Q: What does r2SCAN+SOC give for the (112̄0) face of Ti₄C₃Bi in R3̄m (4.7-Å-thick slab)?
A: The theoretical VBM–CBM gap is 0.00 eV.

Task: estimate the HSE06 result for Cd₂Al₈Sb₂AsP₅Se₂ in Pm.
Answer: mean nearest-neighbour (NN) distance of arsenic for a coordination number of 4 2.481 Å and mean nearest-neighbour (NN) distance of phosphorus for a coordination number of 4 2.413 Å

Task: estimate the MACE-MPA-0 (machine-learned potential) result for MgSn₂As₂ in R3̄m.
Answer: B_0 40 GPa

Task: estimate the PET-OMat-S (machine-learned potential) result for the (010) face of In₄AlP₂Sb₃ in Imm2 (4.4-Å-thick slab).
Answer: E_surf 0.37 J/m²

Q: What does PET-OMAD-S (machine-learned potential) give for Pd₁₀Au₂InBi₃ in Pmmm?
A: The polycrystalline shear modulus in the Voigt-Reuss-Hill approximation is 36.29 GPa, the E_VRH is 100.3 GPa, the maximum phonon frequency at Γ (simulation cell) is 170.9 1/cm, the Pd₅AuIn₂–Pd₅AuBi₂ mixing energy (I4/mmm endmembers as reference) is -8.037 meV atom⁻¹, the Poisson's ratio ν_H in the Hill approximation is 0.382 and the longitudinal sound speed in the polycrystalline material is 3.758 km/s.

Task: estimate the TASK result for the (110) face of TiTa₂ in I4/mmm (7.0-Å-thick slab).
Answer: density of states within about 0.2 eV of the Fermi energy 1.476 states/eV per atom

Task: estimate the HSE06 result for the (100) face of BeZnS₂ in Pna2₁ (9.3-Å-thick slab).
Answer: ionization potential (IP) 6.87 eV

Q: What does r2SCAN give for neutral interstitial O in CdZnIn₄O₈ in C2/m (relative to the pure elements, supercell of 28 atoms)?
A: The defect formation energy is 1.51 eV.

Q: What does r2SCAN+SOC give for the (100) surface of LaIrRhSb2 in P4/nmm (4.6 Å film)?
A: The theoretical VBM–CBM gap is 0.00 eV.

Task: estimate the mBEEF result for the (010) surface of Na2ZrSe3 in C2/m (17.9 Å film).
Answer: theoretical VBM–CBM gap 1.44 eV

Q: What does r2SCAN give for a Ge atom occupying a P lattice site in In₂PSb in P3m1 (1-in-9 replacement)?
A: The density of states within about 0.4 eV of the Fermi energy is 0.140 states/eV per atom.

Q: What does PBEsol give for Li₂TlAsS₄ in I4̄2m?
A: The ΔE_f is -0.65 eV per atom.

Q: What does rVV10 give for a sheet of ZrSe2I2 in C2/m (4 layers)?
A: The cleavage energy is 0.29 J/m².

Q: What does r2SCAN+SOC give for a Cd atom occupying an Ag lattice site in Pd₆AgSb in P4/mmm (1-in-4 replacement) (remark: doubtful: it includes the strain energy of another functional's geometry)?
A: The substitution energy E_sub is -0.96 eV.

Task: estimate the HSE06 result for the (110) face of HfIrSn in F4̄3m (11.1-Å-thick slab).
Answer: density of states within about 0.2 eV of the Fermi energy 0.510 states/eV per atom

Q: What does AK13 give for an Au atom occupying a Si lattice site in α-quartz SiO₂ in P3₂21 (with 16.7% gold)?
A: The total spin moment per cell is 1 μB and the largest local spin magnetic moment μ_spin is 0.273 μB.